DFT results

According to transition-state theory on rev-vdW-DF2, a single Ga adatom on bare TiN(111), ending in Ti (remark: the same calculation in r2SCAN+rVV10 missed its lab check on barriers; the program warned about an electronic state) has a single-path hopping rate in the most favourable direction at 25 °C of 8.8e+08 s⁻¹, a single-path hopping rate in the most favourable direction at 100 °C of 4.6e+09 s⁻¹, a single-path hopping rate in the most favourable direction at 250 °C of 3e+10 s⁻¹ and a single-path hopping rate in the most favourable direction at 400 °C of 8.3e+10 s⁻¹. At the transition-state theory on PBEsol with r2SCAN+rVV10's prefactor level, a single Rh adatom on the Pt(100) surface (remark: the same calculation in r2SCAN+rVV10 missed its lab check on barriers; functionals disagree on its spin) shows a single-path hopping rate in the most favourable direction at 25 °C of 4.9e-09 s⁻¹, a single-path hopping rate in the most favourable direction at 100 °C of 7.5e-05 s⁻¹, a single-path hopping rate in the most favourable direction at 250 °C of 4.4 s⁻¹ and a single-path hopping rate in the most favourable direction at 400 °C of 1900 s⁻¹. According to transition-state theory on r2SCAN+rVV10 with PBEsol's prefactor, a single C adatom on the Pd(111) surface (remark: this method missed its lab check on barriers; the slab's magnetism may be an artefact) has a single-path hopping rate in the most favourable direction at 25 °C of 200 s⁻¹, a single-path hopping rate in the most favourable direction at 100 °C of 29000 s⁻¹ and a single-path hopping rate in the most favourable direction at 250 °C of 9e+06 s⁻¹. At the transition-state theory on r2SCAN+rVV10 level, one Co adatom on 0.25 ML I/Cu(111) (remark: not checked against measurements; the added element's arrangement is assumed) shows a single-path hopping rate in the most favourable direction at 25 °C of 2.9e+09 s⁻¹, a single-path hopping rate in the most favourable direction at 100 °C of 1.2e+10 s⁻¹, a single-path hopping rate in the most favourable direction at 250 °C of 5.6e+10 s⁻¹ and a single-path hopping rate in the most favourable direction at 400 °C of 1.4e+11 s⁻¹. At the transition-state theory on r2SCAN+rVV10 level, a single Ni adatom on Ir(111) with both in-plane lattice constants reduced by 3% (remark: not checked against measurements) shows a single-path hopping rate in the most favourable direction at 25 °C of 2.6e+08 s⁻¹, a single-path hopping rate in the most favourable direction at 100 °C of 1.7e+09 s⁻¹, a single-path hopping rate in the most favourable direction at 250 °C of 1.4e+10 s⁻¹ and a single-path hopping rate in the most favourable direction at 400 °C of 4.5e+10 s⁻¹. According to transition-state theory on r2SCAN+rVV10, a single Sn adatom on Os(0001) (remark: this method missed its lab check on barriers; only a scale, as the barrier is under 3 kT) has a single-path hopping rate in the most favourable direction at 400 °C of 1.3e+11 s⁻¹. At the transition-state theory on r2SCAN+rVV10 with rev-vdW-DF2's prefactor level, a single vanadium adatom on the clean tantalum-terminated (0001) surface of θ-TaN (remark: this method missed its lab check on barriers; the slab's magnetism may be an artefact; only a scale, as the barrier is under 3 kT) shows a single-path hopping rate in the most favourable direction at 400 °C of 1.8e+11 s⁻¹. According to transition-state theory on PBEsol with r2SCAN+rVV10's prefactor, a single S adatom on the Ta(110) surface (remark: the same calculation in r2SCAN+rVV10 missed its lab check on barriers) has a single-path hopping rate in the most favourable direction at 25 °C of 3.1 s⁻¹, a single-path hopping rate in the most favourable direction at 100 °C of 820 s⁻¹, a single-path hopping rate in the most favourable direction at 250 °C of 470000 s⁻¹ and a single-path hopping rate in the most favourable direction at 400 °C of 1.6e+07 s⁻¹.